Calculated properties

compound; symmetry; system; theory; remark; formation enthalpy [eV]
Zr2Cu2P3; P-1; neutral native P interstitial (P_i), 28-site supercell, all Δμ = 0 relative to the elemental phases; HSE06; doubtful: it includes the strain energy of another functional's geometry; 2.49